Simulation summary

In2 O6 Rb3 Tl1 in C2/m (at 600 K) was studied in r²SCAN, where its κ_L ∥ a (within one 100 nm grain) equals 2.2 W m-1 K-1, its lattice thermal conductivity κ_L of an individual 100 nm crystallite along the b axis equals 2.1 W m-1 K-1 and its intragrain lattice thermal conductivity along c for a grain size of 100 nm equals 1.6 W m-1 K-1.

Within r²SCAN, Ba2 Na2 O2 S4 U1 in P-1 is found to have an α_h of 4.69, an E_b (hole polaron) of 151 meV and an averaged LO-phonon energy E_LO of 30 meV.

Within r²SCAN, Bi1 F7 Sr1 in P21/m is found to have an energy above hull (E_hull) of 0.0 meV/atom, a crystal binding energy relative to isolated atoms of 3.93 eV atom⁻¹, a volumetric mass density of 5.77 g/cm3 and a formation energy with SOC of -2.736 eV atom⁻¹.

Within r²SCAN, C3 Li1 N3 O3 Sr1 in C2/c is found to have an rms displacement of C along the a axis at 298 K of 0.082 Å, an rms vibrational amplitude of C in the b direction at 298 K of 0.081 Å, a √⟨u_c²⟩ of C at 298 K of 0.101 Å, an rms displacement of O along the a axis at 298 K of 0.093 Å, an rms vibrational amplitude of O in the b direction at 298 K of 0.092 Å and a √⟨u_c²⟩ of O at 298 K of 0.131 Å.

Within r²SCAN+U, Ba1 Mg4 Mn6 O15 in Im-3m (remark: without LO-TO splitting) is found to have an ω_max(Γ) of 595 1/cm.

Negative charge carriers (e⁻) in Ba1 N2 Ti1 in P4/nmm was studied in r²SCAN with spin–orbit coupling (remark: The undoped crystal's own electrons and holes change the coefficient by 10 μV/K or more up to 10¹⁸ per cm³ at 900 K, and the second set's often at heavier doping and lower temperature too. Those values hang on the gap, and on giving electrons and holes the same relaxation time. r2SCAN usually makes a gap too narrow. HSE06 gives these bands a gap of 1.74 eV), where its Seebeck coefficient at room temperature and a carrier concentration of 1e+18 cm⁻³ equals -457 μV K⁻¹, its Seebeck coefficient at room temperature and a carrier concentration of 1e+19 cm⁻³ equals -259 μV K⁻¹ and its Seebeck coefficient at room temperature and a carrier concentration of 1e+20 cm⁻³ equals -76 μV K⁻¹.

Holes in F6 Li2 Si1 in P321 was studied in HSE06 with spin–orbit coupling (remark: The holes are so heavy that they may hop rather than move in bands, which the calculation assumes), where its maximum power factor divided by relaxation time at room temperature equals 8.4 ×10¹⁰ W/(m K² s), its maximum power factor divided by relaxation time at 600 K equals 6.9 ×10¹⁰ W/(m K² s) and its maximum power factor divided by relaxation time at 900 K equals 5.8 ×10¹⁰ W/(m K² s).

Cs2NaHoCl6 in Fm-3m was studied in HSE06, where its optical permittivity ε_opt equals 2.67, its refr. index equals 1.63, its optical birefringence equals 0.000, its below-bandgap Fresnel reflectance equals 0.058 and its high-frequency polarizability α_∞ equals 25.5 Å³ per formula unit.

Within r²SCAN, I2 O6 Zn1 in P21 is found to have a largest squared electromechanical coupling factor for thickness-shear vibration of 27.6 %, a maximum effective transverse piezoelectric coefficient e_31,f of 0.35 C/m2 and a maximum harvesting FOM (e_31,f)²/(ε_0ε_r) of 1.3 GPa.

Within r²SCAN+U, F4 Fe1 Zn1 in Cmmm is found to have an rms displacement of Zn along the a axis at 298 K of 0.081 Å, an rms vibrational amplitude of Zn in the b direction at 298 K of 0.101 Å, a √⟨u_c²⟩ of Zn at 298 K of 0.081 Å, an rms displacement of Fe along the a axis at 298 K of 0.089 Å, an rms vibrational amplitude of Fe in the b direction at 298 K of 0.083 Å and a √⟨u_c²⟩ of Fe at 298 K of 0.078 Å.

Within r²SCAN, B1 Ca2 Cl1 N2 in Pnma (at 300 K) is found to have a phonon frequency at 50% of cumulative κ_lat (grain size 100 nm) of 91 1/cm and a phonon frequency at 90% of cumulative κ_lat (grain size 100 nm) of 217 1/cm.

In experiments on ZnSnP2 (sphalerite, F-43m), the static permittivity is 10.8. Within r²SCAN, ZnSnP2 in P-4m2 is found to have a static dielectric constant of 13.